Calculated properties

tetragonal ordered AlAs0.8Sb0.2 in I-4m2, -1% [001] uniaxial strain by DFT-HSE06 => calculated direct band gap 1.830 eV
tetragonal Cs2TiBr5I in I4mm, -0.5% (110) biaxial strain by DFT-HSE06 => calculated direct band gap 2.374 eV